DFT results

compound	symmetry	case	functional	remark	vacuum work function [eV]
UMn4P2	P42/mnm	(100) surface, 10.4 Å film	v2-sregTM	doubtful	4.7
Zr2Ag3	I4/mmm, No. 139	(110) slab, 9.5 Å film	PBEsol	-	4.1
Sc2Hf2N3	C2/m	(110) surface, 9.1 Å film	HISS	-	3.5
Y2Ni2Ga	Immm	(010) surface, 10.6 Å film	PBEsol	-	3.9
ZrMn2P2	I4/mmm	(100) surface, 3.8 Å film	PBEsol+SOC	-	4.7
Ti2RuAu	P4/mmm, No. 123	(110) slab, 8.6 Å film	PBEsol	-	4.4
CaAuZn3	Cmcm, No. 63	(110) slab, 15.3 Å film	HSE06	-	3.8
SrPdP	P63/mmc, No. 194	(11-20) slab, 4.1 Å film	r2SCAN+SOC	-	3.1
BaIrGa2	P63/mmc	(10-10) surface, 3.7 Å film	HSE06	doubtful	3.0
SrZn2Sn2	P21/m, No. 11	(100) slab, 14.0 Å film	rev-vdW-DF2	-	3.8
RuFeIr3	-	(001) film, about 10 Å thick (on the ordered crystal's own axes)	r2SCAN	doubtful	5.3
ordered Zr0.75Ti0.25Te2	R-3m, No. 166	two-dimensional (2D) nanosheet, 3 layers	HSE06+D3(BJ)	-	4.9